When an O vacancy with 2 N in place of 2 O beside it near the interface of amorphous HfO2 on amorphous In2O3 (5.4 Å into the amorphous HfO2 from interface 1) is calculated with r2SCAN (remark: one site in one model; a metastable level in HSE06; a nearby site is lower; a lower state of another sort isn't counted; the same calculation in HSE06 missed its lab check), the defect level (+1/0) above E_V of a-In2O3 is 0.71 eV.